{"formula": "In6Se3S2", "sg": "C2/m", "xc": "DFT-r2SCAN", "density of electronic states g(E) within roughly 0.4 eV on either side of the Fermi level [states/eV per atom]": 0.197}
{"formula": "CrV₂S₆", "sg": "P1̄", "case": "substitutional Mo on the Cr site, 1 of 4 replaced", "xc": "rVV10", "density of electronic states g(E) within roughly 0.4 eV on either side of the Fermi level [states/eV per atom]": 0.488, "spin polarization around the Fermi energy [%]": -12.45, "cell spin magnetic moment [Bohr magnetons]": 5.388, "maximum site-projected spin moment [Bohr magnetons]": 2.123}
{"formula": "TaNb7Ru", "sg": "Imm2", "xc": "DFT-PBEsol", "density of electronic states g(E) within roughly 0.4 eV on either side of the Fermi level [states/eV per atom]": 0.970, "enthalpy of mixing ΔH_mix from the I4/mmm end members Ta₈Ru and Nb₈Ru [meV atom⁻¹]": 5.496}
{"formula": "Cu₂YMg₂Ge₂", "sg": "R3̄m", "case": "substitutional As on the Ge site, 1 of 14 replaced", "xc": "HISS", "density of electronic states g(E) within roughly 0.4 eV on either side of the Fermi level [states/eV per atom]": 0.167}
{"formula": "La2Pt3AgSi4", "sg": "P-4m2", "xc": "vdW-DF3-opt2", "density of electronic states g(E) within roughly 0.4 eV on either side of the Fermi level [states/eV per atom]": 0.436}
{"formula": "L12 Fe₃Ge", "case": "substitutional Pb on the Ge site, 1 of 8 replaced", "xc": "DFT-r2SCAN", "density of electronic states g(E) within roughly 0.4 eV on either side of the Fermi level [states/eV per atom]": 0.464, "spin polarization around the Fermi energy [%]": -11.69, "cell spin magnetic moment [Bohr magnetons]": 63.1, "maximum site-projected spin moment [Bohr magnetons]": 2.772}
{"formula": "GaV₂C", "sg": "P6₃/mmc", "case": "substitutional Cr on the vanadium site, 1 of 16 replaced", "xc": "DFT-HSE06", "density of electronic states g(E) within roughly 0.4 eV on either side of the Fermi level [states/eV per atom]": 0.417}
{"formula": "In₂Hf₄BN", "sg": "P3̄m1", "case": "substitutional Se on the B site, 1 of 4 replaced", "xc": "rVV10", "density of electronic states g(E) within roughly 0.4 eV on either side of the Fermi level [states/eV per atom]": 0.378}
{"formula": "Eu2Hf2O7", "sg": "Fd-3m", "case": "S substituting for O (next to 4 Eu), 1 in 28", "xc": "DFT-PBEsol", "density of electronic states g(E) within roughly 0.4 eV on either side of the Fermi level [states/eV per atom]": 0.791, "spin polarization around the Fermi energy [%]": 99.37, "cell spin magnetic moment [Bohr magnetons]": 48, "maximum site-projected spin moment [Bohr magnetons]": 6.085}
{"formula": "PdIrLa₄Te₂", "sg": "P2/m", "case": "neutral vacancy on the Te sublattice (site 1 of 2), supercell size: 32 atoms", "xc": "optB88-vdW", "density of electronic states g(E) within roughly 0.4 eV on either side of the Fermi level [states/eV per atom]": 0.647}
{"formula": "Al₆Ga₂Ag₃", "sg": "R3̄m", "xc": "PBEsol+D3(BJ)", "remark": "doubtful", "density of electronic states g(E) within roughly 0.4 eV on either side of the Fermi level [states/eV per atom]": 0.335}
{"formula": "Zn₂RuY", "sg": "I4/mmm", "xc": "DFT-HSE06", "density of electronic states g(E) within roughly 0.4 eV on either side of the Fermi level [states/eV per atom]": 0.281}